Simulation summary

CrOsCo4Al2 (R-3m) by AM05 => total magnetic moment per atom 0.94 μB per atom
B2 TiAu (Pm-3m) by DFT (PBEsol) (remark: doubtful) => total magnetic moment per atom 0.36 μB per atom
PbMn₂F₆ (P-31m), AFM stacking of FM (11-20) layers by HSE06 hybrid DFT => total magnetic moment per atom 0.00 μB per atom
Sc₈Mn₃SnN₂ (Amm2), lattice fixed to that of Sc₈SnGe₃N₂ by HISS => total magnetic moment per atom 0.61 μB per atom